Calculated properties

## decomposition of surface-bound SiH2OC(CH3)(CHC(CH3)(O)) to adsorbed acetylacetonate and adsorbed SiH2 on molybdenum (110), acac: acetylacetonate
optB88-vdW//rev-vdW-DF2 results
remark: the same calculation in rev-vdW-DF2 missed its lab check
energy barrier for the surface reaction from the adsorbed initial state: 0.05 eV

## Al3Zr [Pm-3m], aluminum vacancy (VAl)
PBEsol + defect scattering theory results
remark: not checked against measurements
specific residual resistivity (dilute limit): 4.86 μΩ cm per at.%

## gaseous GaBrI⁺, singlet, cation of: bromoiodogallium
ωB97X-D3(BJ) results
zero-point vibrational energy (ZPVE): 0.052 eV

## amorphous InGaZnO4 of low density (4.75 g/cm³), O atom (of a hydroxyl; neighbours Ga at 1.97 Å (which has 4 O), In at 2.24 Å (5 O), Zn at 2.31 Å (5 O); H at 0.966 Å; 0.97 Å from the defect) at interstitial H (charge +1; as a hydroxyl; nearest metals Ga at 2.4 Å, In at 2.6 Å, Zn at 2.8 Å, Ga at 3.2 Å and Zn at 3.3 Å), 1 eV broadening, energy scale calibrated to ZnO's measured peak
LAK with a full core hole on r2SCAN geometries results
remark: such values missed their lab check; a learned potential made the glass
O K-edge absorption onset at a cross section of 0.25 Mb: 532.53 eV
O K-edge XAS centroid (528–548 eV): 539.09 eV
O K-edge XAS peak position (1st of 4 peaks): 534.9 eV
energy of the 2nd of 4 peaks in the O K-edge XANES: 537.9 eV
O K-edge XAS peak energy E_peak (3rd of 4): 540.6 eV
O K-edge XANES peak energy (peak 4 of 4): 546.5 eV

## CoSi2 [Fm-3m], free-standing 0.71 nm thick (100) film, 5 atomic layers, Si-terminated on both sides, ordered F adlayer of 7.1 atoms/nm² on the top surface
RPBE on rescaled r2SCAN geometries results
remark: this method missed its lab check on elements' work functions
average work function of the top and bottom surfaces: 5.30 eV

## α-quartz SiO2 [P3_221], oxygen–tin complex (O_i–Sn_Si), C1 geometry, q = -2
RPBE at r2SCAN's lattice results
d_min(O–Si) at the defect: 1.786 Å

## Ru [P6_3/mmc], Cd on Ru's site at the top of the slip by 1/3[1-100] on (0001)
DFT-r2SCAN results
Bader charge of Cd at the site nearest the fault plane: 0.25 e
d_min(Cd–X) at the site nearest the fault plane, X = any neighboring atom: 2.693 Å
Bader charge of Cd far from the fault: 0.26 e
d_NN(Cd) far from the fault: 2.722 Å
relaxation volume far from the fault: 4.8 Å^3

## diamond cubic Si [Fd-3m], Ge on Si's site next to a vacancy of Si, net spin 1 μB at charge +1 and 0 μB at charge 0
DD-r2SCAN results
remark: the spin is unsure; a lower electronic state was found; the carrier changes its orbital on the way; from an extrapolated curve; such barriers missed their lab check, and real ones can be far lower
Marcus barrier for electron capture in charge state +1: 0.16 eV
classical barrier for hole capture at charge state 0 (configuration-coordinate diagram): 0.01 eV
Marcus-theory energy barrier to hole capture, initial charge 0: 0.01 eV

## baddeleyite-type HfO2, sulfur at the oxygen position (SO), charge +1, spin 1/2, on the O site with 3 Hf at a mean 2.08 Å, about C1 symmetry, nucleus: Hf with 6 O at 2.05 to 2.25 Å and 1 S at 2.43 Å, 2.43 Å from the atom with the most spin
DD-PBE0 on HSE06 geometries results
remark: this charge is never the stable one
spin density integrated over the atom's Voronoi cell: 0.012 electrons

## CH3C(CH3)OH* → CH3C(CH3)O* + H* on Cu(111)
harmonic transition-state theory on r2SCAN+rVV10//rev-vdW-DF2 results
remark: the same calculation in rev-vdW-DF2 missed its lab check on barriers
200 °C forward rate constant, log10(k/s⁻¹): 10.3
300 °C forward rate constant, log10(k/s⁻¹): 11.1
400 °C forward rate constant, log10(k/s⁻¹): 11.7
log10(k_rev/s⁻¹) at 300 °C, per site at unit coverages: 3.4

## N dangling bond (backed by three Ga) near the interface of SiO2 on the polar faces of GaN, 0.8 Å into the GaN from interface 2, the N face, (000-1), of GaN against SiO2, total charge +1, reaction: N-H + H on an anion → bare N + H2
DFT-HSE06 results
remark: one path at one site in one model; not checked against measurements
initial-state energy relative to an isolated neutral dangling bond, gas-phase H2 and a hole at the valence-band maximum of GaN: -5.18 eV

## tetragonal HfO2 (P42/nmc) with Zr on 25% of cation sites in a layer-by-layer filling of adjacent cation planes normal to the polar phase's b axis, no applied stress or strain, modeled with a Hf24Zr8O64 cell
r2SCAN+rVV10 results
shortest pseudocubic lattice parameter: 5.055 Å
intermediate edge length of the pseudocubic cell: 5.055 Å
long-axis lattice parameter of the pseudocubic cell: 5.184 Å